{"compound": "LiBH4", "space_group": "Cmc21, no. 36", "method": "PBE", "magnetic moment per atom [μB per atom]": 0.0}
{"compound": "ZrThO4", "space_group": "P21/c, no. 14", "method": "r2SCAN", "magnetic moment per atom [μB per atom]": 0.0}
{"compound": "TlRbO2", "space_group": "I-42d, no. 122", "method": "r2SCAN", "magnetic moment per atom [μB per atom]": 0.0}
{"compound": "KCdAs", "space_group": "P-6m2", "method": "HSEsol", "magnetic moment per atom [μB per atom]": 0.0}
{"compound": "FeCdF4", "space_group": "C2/c, no. 15", "method": "r2SCAN+U", "remark": "the magnetic order is undecided", "magnetic moment per atom [μB per atom]": 0.7}
{"compound": "InFeSrO4", "space_group": "R3m, no. 160", "method": "r2SCAN+U", "magnetic moment per atom [μB per atom]": 0.0}
{"compound": "pyrite-type PbO2", "method": "PBE", "magnetic moment per atom [μB per atom]": 0.0}
{"compound": "ordered Rb0.5Na0.5O", "space_group": "Pmmn, no. 59", "method": "r2SCAN", "magnetic moment per atom [μB per atom]": 0.0}
{"compound": "MgLiBN2", "space_group": "I-4m2, no. 119", "method": "r2SCANh", "magnetic moment per atom [μB per atom]": 0.0}
{"compound": "LaLiTe2", "space_group": "Pnma, no. 62", "method": "PBE", "magnetic moment per atom [μB per atom]": 0.0}
{"compound": "ScFeRu3Si3", "space_group": "R-3m", "method": "r2SCAN", "magnetic moment per atom [μB per atom]": 0.0}
{"compound": "LaLiSiO4", "space_group": "Pbcn, no. 60", "method": "HSE06", "magnetic moment per atom [μB per atom]": 0.0}
{"compound": "GeBr4", "space_group": "I-43m", "method": "rev-vdW-DF2", "magnetic moment per atom [μB per atom]": 0.0}
{"compound": "C2NS2Cl3", "space_group": "P21/m, no. 11", "method": "r2SCAN+D4", "magnetic moment per atom [μB per atom]": 0.0}
{"compound": "KBO2", "space_group": "Cmc21, no. 36", "method": "r2SCAN", "magnetic moment per atom [μB per atom]": 0.0}
{"compound": "CsMnCl4", "space_group": "R-3", "method": "r2SCAN+U+rVV10", "magnetic moment per atom [μB per atom]": 0.7}